DFT results

crystal, system, functional, remark, result
amorphous In-Zn oxide (In:Zn = 2:1), "O atom (bonded to 3 In and 1 Zn; 3.28 Å from the defect) at an O vacancy holding one H (charge +1; as H on metal; the missing O was bonded to 3 In and 1 Zn; nearest metals Zn at 2.0 Å, In at 2.1 Å, In at 2.2 Å, In at 2.8 Å and In at 3.5 Å)", HSE06 on r2SCAN geometries, such values missed their lab check; a learned potential made the glass, quadrupole coupling C_Q of ¹⁷O 1.71 MHz
a-InGaZnO (In:Ga:Zn = 2:1:3), "O atom (bonded to 3 In and 1 Zn; 2.85 Å from the defect) at an O vacancy holding one H (charge +1; as H on metal; the missing O was bonded to 2 In and 2 Zn; nearest metals Zn at 1.8 Å, In at 2.0 Å, In at 2.5 Å, Zn at 2.7 Å and In at 3.5 Å)", HSE06 on r2SCAN geometries, such values missed their lab check; a learned potential made the glass, quadrupole coupling C_Q of ¹⁷O 1.83 MHz
a-InGaZnO (In:Ga:Zn = 5:1:6), "O atom (bonded to 1 In, 1 Ga and 1 Zn; 1.92 Å from the defect) at interstitial H (charge +1; as a hydroxyl; nearest metals Zn at 2.4 Å, Ga at 2.5 Å, In at 2.7 Å, In at 2.7 Å and In at 3.0 Å)", DFT (r2SCAN), "such values missed their lab check; a learned potential made the glass; includes a lasting rearrangement of the glass; the sign means little, as η is near 1", quadrupole coupling C_Q of ¹⁷O 3.41 MHz; field-gradient asymmetry η 0.93
a-InGaZnO (In:Ga:Zn = 4:2:3), "O atom (bonded to 2 In and 1 Ga; 3.76 Å from the defect) at an O vacancy with one H 2.7 Å away (charge -1; as H on metal; the missing O was bonded to 1 In, 1 Ga and 1 Zn; the metals nearest to the vacant site are Zn at 1.8 Å, In at 1.8 Å, In at 2.8 Å, In at 2.9 Å and Ga at 3.1 Å)", HSE06 on r2SCAN geometries, "such values missed their lab check; a learned potential made the glass; metals trap two of the electrons, and in HSE06 such forms are almost never as stable as charge +1", quadrupole coupling C_Q of ¹⁷O 6.39 MHz
amorphous InGaZnO4 (cooled at 3 K/ps), "O atom (bonded to 3 In and 1 Ga; to 2 In and 1 Ga without the defect; 2.58 Å from the defect) at an O vacancy with one H 4.4 Å away (charge +1; as H on metal; the missing O was bonded to 2 Ga and 1 Zn; the metals nearest to the vacant site are Ga at 1.8 Å, Ga at 2.0 Å, Zn at 2.7 Å, Zn at 2.9 Å and Zn at 3.2 Å)", HSE06 on r2SCAN geometries, such values missed their lab check; a learned potential made the glass, quadrupole coupling C_Q of ¹⁷O 3.48 MHz
non-crystalline In-Ga oxide of metal composition In:Ga = 2:1, "O atom (bonded to 1 In and 2 Ga at 1.82 to 2.04 Å), defect-free, quenched sample 7", LAK on r2SCAN geometries, such values missed their lab check; a learned potential made the glass, quadrupole coupling C_Q of ¹⁷O 5.30 MHz
non-crystalline Ga-Zn oxide of metal composition Ga:Zn = 2:1, "O atom (neighbours Ga at 1.90 Å (which has 4 O), Ga at 1.90 Å (4 O), Ga at 2.01 Å (5 O), Zn at 2.22 Å (5 O); 2.72 Å from the defect) at an O vacancy (charge +2; the missing O was bonded to 2 Ga and 1 Zn; nearest metals Zn at 2.4 Å, Ga at 2.5 Å, Ga at 2.8 Å, Ga at 2.9 Å and Zn at 3.3 Å)", HSE06 on r2SCAN geometries, such values missed their lab check; a learned potential made the glass, quadrupole coupling C_Q of ¹⁷O 4.61 MHz; field-gradient asymmetry η 0.40
a-InGaZnO (In:Ga:Zn = 3:2:1), "O atom (bonded to 2 In, 1 Ga and 1 Zn at 1.90 to 2.31 Å), defect-free, quenched sample 8", r2SCAN with semicore states, "such values missed their lab check; a learned potential made the glass; the sign means little, as η is near 1", quadrupole coupling C_Q of ¹⁷O -1.98 MHz
non-crystalline In-Zn oxide of metal composition In:Zn = 1:5, "O atom (bonded to 1 In and 3 Zn at 1.94 to 2.15 Å), defect-free, quenched sample 4", LAK on r2SCAN geometries, such values missed their lab check; a learned potential made the glass, quadrupole coupling C_Q of ¹⁷O -3.24 MHz
non-crystalline In-Zn oxide of metal composition In:Zn = 1:2, "O atom (bonded to 1 In and 3 Zn; 3.23 Å from the defect) at an O vacancy (charge 0; the missing O was bonded to 1 In and 3 Zn; nearest metals Zn at 1.5 Å, Zn at 1.7 Å, Zn at 1.8 Å, In at 2.8 Å and In at 2.9 Å)", HSE06 on r2SCAN geometries, such values missed their lab check; a learned potential made the glass, quadrupole coupling C_Q of ¹⁷O 2.69 MHz
a-InGaZnO (In:Ga:Zn = 1:2:1), "O atom (bonded to 1 In, 1 Ga and 2 Zn; 2.87 Å from the defect) at an O vacancy (charge +2; the missing O was bonded to 2 In and 1 Ga; nearest metals Ga at 2.4 Å, In at 2.4 Å, In at 2.4 Å, Zn at 3.0 Å and In at 3.6 Å)", LAK on r2SCAN geometries, such values missed their lab check; a learned potential made the glass, quadrupole coupling C_Q of ¹⁷O 3.55 MHz
a-InGaZnO (In:Ga:Zn = 1:4:1), "O atom (bonded to 2 Ga; 3.58 Å from the defect) at interstitial H (charge +1; as a hydroxyl; nearest metals Ga at 2.4 Å, In at 2.7 Å, Ga at 3.0 Å, Zn at 3.1 Å and Ga at 3.4 Å)", DFT (r2SCAN), such values missed their lab check; a learned potential made the glass, quadrupole coupling C_Q of ¹⁷O -5.12 MHz; field-gradient asymmetry η 0.55
non-crystalline Ga-Zn oxide of metal composition Ga:Zn = 1:1, "O atom (bonded to 1 Ga and 2 Zn; 3.28 Å from the defect) at an O vacancy holding one H (charge +1; as H on metal; the missing O was bonded to 1 Ga and 3 Zn; nearest metals Zn at 1.9 Å, Zn at 1.9 Å, Ga at 2.0 Å, Zn at 2.4 Å and Zn at 3.7 Å)", HSE06 on r2SCAN geometries, such values missed their lab check; a learned potential made the glass, quadrupole coupling C_Q of ¹⁷O 2.68 MHz
non-crystalline In-Ga oxide of metal composition In:Ga = 1:2, "O atom (bonded to 1 In and 2 Ga; 2.87 Å from the defect) at interstitial H (charge -1; as H on metal; nearest metals Ga at 1.5 Å, In at 2.7 Å, Ga at 2.8 Å, Ga at 3.5 Å and Ga at 3.6 Å)", DFT (r2SCAN), such values missed their lab check; a learned potential made the glass; usually not the lowest form at this charge; includes a lasting rearrangement of the glass, quadrupole coupling C_Q of ¹⁷O 4.58 MHz; field-gradient asymmetry η 0.26
non-crystalline In-Zn oxide of metal composition In:Zn = 5:1, "O atom (bonded to 2 In and 2 Zn; 3.13 Å from the defect) at interstitial H (charge -1; as H on metal; nearest metals Zn at 1.7 Å, In at 1.9 Å, In at 2.3 Å, In at 3.1 Å and In at 3.4 Å)", LAK on r2SCAN geometries, such values missed their lab check; a learned potential made the glass; usually not the lowest form at this charge, quadrupole coupling C_Q of ¹⁷O -2.87 MHz
a-InGaZnO (In:Ga:Zn = 1:3:6), "O atom (bonded to 1 Ga and 3 Zn; 3.38 Å from the defect) at an O vacancy (charge 0; the missing O was bonded to 1 Ga and 3 Zn; nearest metals Ga at 1.6 Å, Zn at 1.7 Å, Zn at 1.8 Å, Zn at 2.7 Å and Zn at 3.0 Å)", LAK on r2SCAN geometries, such values missed their lab check; a learned potential made the glass, quadrupole coupling C_Q of ¹⁷O -2.73 MHz
amorphous-phase Ga2O3, "O atom (bonded to 3 Ga; 3.35 Å from the defect) at an O vacancy (charge 0; the missing O was bonded to 3 Ga; nearest metals Ga at 1.4 Å, Ga at 1.5 Å, Ga at 2.8 Å, Ga at 3.2 Å and Ga at 3.3 Å)", LAK on r2SCAN geometries, such values missed their lab check; a learned potential made the glass, quadrupole coupling C_Q of ¹⁷O 4.06 MHz
amorphous In-Ga-Zn oxide (In:Ga:Zn = 10:1:1), "O atom (neighbours In at 2.05 Å (which has 6 O), In at 2.10 Å (5 O), In at 2.10 Å (5 O); 2.07 Å from the defect) at an O vacancy (charge +2; the missing O was bonded to 3 In; nearest metals In at 1.8 Å, In at 2.4 Å, In at 2.5 Å, In at 3.2 Å and In at 3.3 Å)", HSE06 on r2SCAN geometries, "such values missed their lab check; a learned potential made the glass; the sign means little, as η is near 1", quadrupole coupling C_Q of ¹⁷O 4.33 MHz; field-gradient asymmetry η 0.76
non-crystalline Ga-Zn oxide of metal composition Ga:Zn = 1:5, "O atom (bonded to 1 Ga and 3 Zn; 3.01 Å from the defect) at an O vacancy with one H 2.3 Å away (charge -1; as H on metal; the missing O was bonded to 1 Ga and 3 Zn; the metals nearest to the vacant site are Zn at 1.3 Å, Ga at 1.5 Å, Zn at 2.0 Å, Zn at 2.4 Å and Zn at 3.5 Å)", HSE06 on r2SCAN geometries, "such values missed their lab check; a learned potential made the glass; metals trap two of the electrons, and in HSE06 such forms are almost never as stable as charge +1", quadrupole coupling C_Q of ¹⁷O 2.58 MHz
non-crystalline In-Ga oxide of metal composition In:Ga = 1:5, "O atom (bonded to 3 Ga; 3.06 Å from the defect) at an O vacancy holding one H (charge +1; as H on metal; the missing O was bonded to 1 In and 2 Ga; nearest metals Ga at 2.0 Å, In at 2.1 Å, Ga at 3.0 Å, Ga at 3.1 Å and Ga at 3.6 Å)", DFT (r2SCAN), such values missed their lab check; a learned potential made the glass, quadrupole coupling C_Q of ¹⁷O 4.53 MHz; field-gradient asymmetry η 0.70
a-InGaZnO (In:Ga:Zn = 2:1:2), "O atom (bonded to 3 In and 1 Zn; 2.74 Å from the defect) at interstitial H (charge -1; as H on metal; nearest metals Zn at 1.6 Å, Ga at 2.9 Å, In at 3.0 Å, Zn at 3.0 Å and In at 3.5 Å)", DFT (r2SCAN), such values missed their lab check; a learned potential made the glass; usually not the lowest form at this charge, quadrupole coupling C_Q of ¹⁷O -2.73 MHz; field-gradient asymmetry η 0.89
non-crystalline Ga-Zn oxide of metal composition Ga:Zn = 1:2, "O atom (bonded to 1 Ga and 3 Zn; 3.61 Å from the defect) at interstitial H (charge -1; as a hydroxyl; nearest metals Zn at 2.4 Å, Ga at 2.6 Å, Zn at 2.6 Å, Ga at 2.6 Å and Zn at 3.0 Å)", LAK on r2SCAN geometries, "such values missed their lab check; a learned potential made the glass; metals trap two of the electrons, and in HSE06 such forms are almost never as stable as charge +1", quadrupole coupling C_Q of ¹⁷O -3.36 MHz
non-crystalline In-Zn oxide of metal composition In:Zn = 1:1, "O atom (bonded to 4 In; 2.86 Å from the defect) at interstitial H (charge +1; as a hydroxyl; nearest metals Zn at 2.2 Å, In at 2.6 Å, In at 2.7 Å, In at 2.7 Å and In at 2.9 Å)", LAK on r2SCAN geometries, such values missed their lab check; a learned potential made the glass, quadrupole coupling C_Q of ¹⁷O -2.42 MHz
amorphous In-Ga-Zn oxide (In:Ga:Zn = 1:1:2), "O atom (bonded to 2 In and 1 Zn; to 3 In and 1 Zn without the defect; 3.72 Å from the defect) at an O vacancy holding two H (charge 0; as two H on metals; the missing O was bonded to 2 In and 2 Zn; nearest metals Zn at 1.8 Å, In at 2.2 Å, In at 2.4 Å, Zn at 2.6 Å and Ga at 3.3 Å)", HSE06 on r2SCAN geometries, such values missed their lab check; a learned potential made the glass, quadrupole coupling C_Q of ¹⁷O 3.57 MHz
a-InGaZnO (In:Ga:Zn = 5:1:3), "O atom (bonded to 2 In and 2 Zn; 3.36 Å from the defect) at an O vacancy with one H 3.7 Å away (charge +1; as H on metal; the missing O was bonded to 3 In and 1 Zn; the metals nearest to the vacant site are Zn at 1.6 Å, In at 2.1 Å, In at 2.6 Å, Zn at 3.0 Å and In at 3.0 Å)", HSE06 on r2SCAN geometries, such values missed their lab check; a learned potential made the glass, quadrupole coupling C_Q of ¹⁷O 1.44 MHz
a-InGaZnO (In:Ga:Zn = 1:1:4), "O atom (bonded to 1 Ga and 2 Zn; 2.91 Å from the defect) at an O vacancy with one H 2.9 Å away (charge -1; as H on metal; the missing O was bonded to 4 Zn; the metals nearest to the vacant site are Zn at 1.1 Å, Zn at 1.6 Å, Zn at 2.2 Å, Zn at 3.2 Å and Zn at 3.3 Å)", HSE06 on r2SCAN geometries, "such values missed their lab check; a learned potential made the glass; metals trap two of the electrons, and in HSE06 such forms are almost never as stable as charge +1; includes a lasting rearrangement of the glass", quadrupole coupling C_Q of ¹⁷O -4.97 MHz
non-crystalline In-Ga oxide of metal composition In:Ga = 3:1, "O atom (bonded to 4 In; 2.86 Å from the defect) at interstitial H (charge +1; as a hydroxyl; nearest metals In at 2.5 Å, In at 2.7 Å, In at 2.9 Å, In at 3.2 Å and In at 3.3 Å)", HSE06 on r2SCAN geometries, such values missed their lab check; a learned potential made the glass, quadrupole coupling C_Q of ¹⁷O -2.02 MHz
non-crystalline In-Ga oxide of metal composition In:Ga = 1:1, "O atom (bonded to 2 In and 1 Ga; 3.01 Å from the defect) at interstitial H (charge -1; as H on metal; nearest metals Ga at 1.5 Å, In at 2.0 Å, In at 2.8 Å, Ga at 3.1 Å and In at 3.5 Å)", DFT (r2SCAN), such values missed their lab check; a learned potential made the glass; usually not the lowest form at this charge, quadrupole coupling C_Q of ¹⁷O 5.46 MHz; field-gradient asymmetry η 0.34
amorphous-phase In2O3, "O atom (bonded to 3 In at 2.00 to 2.12 Å), defect-free, quenched sample 5", LAK on r2SCAN geometries, such values missed their lab check; a learned potential made the glass, quadrupole coupling C_Q of ¹⁷O 5.35 MHz
amorphous In-Ga-Zn oxide (In:Ga:Zn = 4:1:1), "O atom (bonded to 3 In and 1 Zn; 2.82 Å from the defect) at an O vacancy with one H 4.2 Å away (charge -1; as H on metal; the missing O was bonded to 1 In and 2 Ga; the metals nearest to the vacant site are Zn at 1.7 Å, In at 1.8 Å, In at 2.3 Å, In at 2.4 Å and Ga at 3.5 Å)", DFT (r2SCAN), "such values missed their lab check; a learned potential made the glass; metals trap two of the electrons, and in HSE06 such forms are almost never as stable as charge +1", quadrupole coupling C_Q of ¹⁷O 3.92 MHz; field-gradient asymmetry η 0.65
non-crystalline Ga-Zn oxide of metal composition Ga:Zn = 5:1, "O atom (bonded to 3 Ga; 2.77 Å from the defect) at interstitial H (charge -1; as a hydroxyl; nearest metals Ga at 2.4 Å, Ga at 2.5 Å, Ga at 2.9 Å, Ga at 3.0 Å and Ga at 3.2 Å)", LAK on r2SCAN geometries, such values missed their lab check; a learned potential made the glass; metals trap two of the electrons; includes a lasting rearrangement of the glass, quadrupole coupling C_Q of ¹⁷O 4.66 MHz
non-crystalline In-Zn oxide of metal composition In:Zn = 1:3, "O atom (bonded to 2 In and 2 Zn; 3.20 Å from the defect) at interstitial H (charge -1; as H on metal; nearest metals Zn at 1.6 Å, Zn at 1.9 Å, In at 2.2 Å, Zn at 3.0 Å and Zn at 3.1 Å)", LAK on r2SCAN geometries, such values missed their lab check; a learned potential made the glass; usually not the lowest form at this charge, quadrupole coupling C_Q of ¹⁷O 1.56 MHz